Computed values

rhombohedral Ba6PdN (R-3) by r2SCAN => near-Fermi-level density of states (DOS, window half-width ≈ 0.4 eV) 0.932 states/eV per atom
Mg5Pd (P4/mmm), (110) surface, 9.1 Å film by SG4 (remark: doubtful) => near-Fermi-level density of states (DOS, window half-width ≈ 0.2 eV) 0.398 states/eV per atom